## Pb2AlTaO6 (Fm-3m), at 4.5 GPa
DFT (r2SCAN) results
atomic volume: 11.8 A^3/atom

## hexagonal Mg$_2$PtZn (P6$_3$/mmc, No. 194)
DFT (PBEsol) results
formation enthalpy: -0.52 eV atom⁻¹

## rhombohedral Ba$_2$PtCu (R3m, No. 160)
hybrid DFT (HSE06) results
near-Fermi-level density of states (DOS, window half-width ≈ 0.2 eV): 0.743 states/eV per atom
mean Fermi velocity ⟨v$_F$⟩: 3.954 10⁵ m/s

## tetragonal TiNbMoZn (P4mm, No. 99)
MS0 results
near-Fermi-level density of states (DOS, window half-width ≈ 0.2 eV): 0.789 states/eV per atom
mean Fermi velocity ⟨v$_F$⟩: 2.928 10⁵ m/s

## monoclinic Ba$_2$SrP$_2$O$_6$ (C2/m, No. 12)
SevenNet-0 (machine-learned potential) results
remark: without LO-TO splitting
highest optical phonon frequency at Γ: 925 cm^-1

## tetragonal Ca$_2$AgAl$_7$ (P$\bar{4}$m2, No. 115)
DFT (PBEsol) results
lowest optical-branch frequency at the BZ center (negative for an imaginary mode): 70.20 cm^-1
ab-plane electron-phonon resistivity at 300 K: 10.34 micro-ohm cm
c-axis ρ$_e$-ph at 300 K: 87.31 micro-ohm cm
electron-phonon coupling constant λ: 0.206
electron MFP at 300 K: 16.27 nm

## Ti2Zr4N3 (Cm), on the lattice of Ti2Nb4N3
DFT (r2SCAN) results
near-Fermi-level density of states (DOS, window half-width ≈ 0.2 eV): 0.724 states/eV per atom

## trigonal Y$_2$HfN$_3$ (P$\bar{3}$m1, No. 164)
DFT (PBEsol) results
atomic volume: 13.1 A^3/atom

## hexagonal Mg$_5$ZnO$_6$ (P$\bar{6}$m2, No. 187), +1% biaxial strain in the (11-20) plane
PET-OMAD-S (machine-learned potential) results
E(ε) − E(0): 1.188 meV atom⁻¹
mean in-plane stress (negative in compression): 1.709 GPa

## tetragonal AgRu$_7$ (P4/mmm, No. 123), on the lattice of AgCu7
OFR2 results
near-Fermi-level density of states (DOS, window half-width ≈ 0.2 eV): 0.835 states/eV per atom

## cubic Cs$_3$TaS$_4$ (I$\bar{4}$3m, No. 217)
DFT (PBEsol) results
lowest optical-branch frequency at the BZ center (negative for an imaginary mode): 26.50 cm^-1
orientationally averaged electronic relative permittivity ε$_r$,∞: 3.664
static refractive index n(0) averaged over directions: 1.914
refractive index difference n$_e$ − n$_o$: 0.000

## tetragonal Zn$_2$SnSe$_4$ (I$\bar{4}$, No. 82), at 6 GPa
DFT (r2SCAN) results
remark: without LO-TO splitting
highest optical phonon frequency at Γ: 267 cm^-1

## trigonal InAl$_2$P$_2$As (P3m1, No. 156)
ωB97X results
calculated minimum direct band gap: 6.958 eV

## cubic CsKS (F$\bar{4}$3m, No. 216)
DFT (PBEsol) results
formation enthalpy: -1.05 eV atom⁻¹

## orthorhombic ordered Hf$_3$Te$_{1.5}$Se$_{0.5}$ (Amm2, No. 38)
rVV10 results
atomic volume: 24.9 A^3/atom

## Co3NiGeSi3 (R3)
PET-OMat-S (machine-learned potential) results
bulk modulus B$_0$: 190 GPa

## monoclinic ordered ZnHf$_{0.5}$Ti$_{0.5}$N$_2$ (P2/m, No. 10)
hybrid DFT (HSE06) results
atomic volume: 10.5 A^3/atom

## monoclinic Y$_3$BiO$_2$S$_4$ (Cm, No. 8)
DFT (PBEsol) results
atomic volume: 19.4 A^3/atom

## Ga2Al2P3Sb (P3m1)
MN15-L results
remark: doubtful: the gap is so narrow that the bands may be inverted
hole effective mass (harmonic mean over directions): 0.225 m₀

## rhombohedral ordered GeS$_{0.25}$Se$_{0.25}$Te$_{0.5}$ (R3m, No. 160)
DFT (r2SCAN) results
a: 4.026 Å
lattice parameter c: 42.92 Å
density: 5.431 g/cc
avg. NN distance r$_{NN}$: 2.695 Å
minimum first-shell coordination distance d$_{min}$ of Ge: 2.580 Å
maximum first-shell bond length around germanium: 3.295 Å

## cubic Mg$_2$YAg (F$\bar{4}$3m, No. 216)
MS2 results
atomic volume: 22.0 A^3/atom

## orthorhombic Zr$_2$Nb$_2$CN$_3$ (Cmmm, No. 65)
DFT (PBEsol) results
formation enthalpy: -1.35 eV atom⁻¹

## monoclinic Ag$_2$CdSnS$_3$Se (Cm, No. 8)
hybrid DFT (HSE06) results
calculated bandgap energy: 1.17 eV

## wurtzite BeO (P63mc), +5.4% shear strain between [0001] and [1-100]
DFT (r2SCAN) results
remark: without LO-TO splitting
highest optical phonon frequency at Γ: 894 cm^-1
lab value: unstrained BeO (bromellite, P63mc): highest zone-centre phonon = 1097 cm⁻¹ (Raman)